Calculations on monoclinic HgZnSeS (space group Cc) (uniaxially strained by -2.4% along [010]) with DFT-PBEsol (remark: without LO-TO splitting) yield a highest zone-center phonon of 311 cm-1.

Calculations on rhombohedral NaAsSe2 (space group R-3m) with DFT-r2SCAN yield an electron effective mass of 0.17 m_e.

Calculations on tetragonal BaPtSi3 (space group I4mm) with DFT-r2SCAN yield a volume of 20 Å³/atom.

Calculations on trigonal InGa3P2As2 (space group P3m1) with DFT-HSE06 yield a volume of 23 Å³/atom.

With r²SCAN+D3(BJ), we obtain for tetragonal Cs2VF4 (space group I4/mmm) a formation energy of -3.1 eV/atom.

With DFT (LDA), we obtain for tetragonal Pd6FeCoAg4 (space group I4/mmm) (remark: not the ground state) a magnetic moment of 0.5 μB/atom.

Calculations on orthorhombic Ru2Cu2Zn3Cd (space group Fmmm) with DFT-HSE06 (remark: without LO-TO splitting) yield a highest zone-center phonon of 278 cm-1.

Calculations on NiNb2O6 (space group C2/m) with DFT-r2SCAN (remark: doubtful) yield an electron effective mass of 4.66 m_e.

With rMS-RPBEl, we obtain for ZrNi6Al (space group P4/mmm) a density of states within about 0.2 eV of the Fermi level of 0.713 states/eV per atom.

With PET-OMAD-S (machine-learned potential), we obtain for HfSH2 (space group R3m) a formation energy of -1.0 eV/atom.

With PET-OMAD-S (machine-learned potential), we obtain for tetragonal CaRuGa2 (space group P4/mmm) a shear modulus (Hill average) of 53.92 GPa, a Young's modulus (Hill average) of 134.9 GPa, an elastic constant C11 of 155.2 GPa, an elastic constant C12 of 59.33 GPa, an elastic constant C13 of 67.86 GPa and an elastic constant C33 of 115.9 GPa.

Calculations on MgLu3N (space group Pm-3m) with DFT-HSE06 yield a longitudinal speed of sound in a polycrystal of 4.260 km/s, a transverse speed of sound in a polycrystal of 2.511 km/s and an elastic Debye temperature of 297.9 K.

With LC-ωPBE, we obtain for tetragonal Mg2ZnN2 (space group I4/mmm) (at 4 GPa) a calculated smallest direct gap of 6.240 eV.

With MS0, we obtain for trigonal WMoCuAl9 (space group P312) a density of states within about 0.4 eV of the Fermi level of 0.449 states/eV per atom.

With r²SCAN+rVV10, we obtain for BN (space group Fmm2) a lattice constant a of 2.504 Å, a lattice constant b of 6.532 Å, a lattice constant c of 4.329 Å, a density of 2.328 g/cm³, a mean distance to the nearest neighbour of 1.444 Å and a shortest distance from B to its first shell of neighbours of 1.444 Å. In experiments on BN (phase not stated), the density is 2.27 g/cm³ (theoretical density).

Calculations on Au5Ag (space group Cmmm) with DFT-r2SCAN yield a lattice constant a of 4.088 Å, a lattice constant b of 12.54 Å, a lattice constant c of 4.090 Å, a density of 17.31 g/cm³, a mean distance to the nearest neighbour of 2.891 Å and a shortest distance from Ag to its first shell of neighbours of 2.891 Å.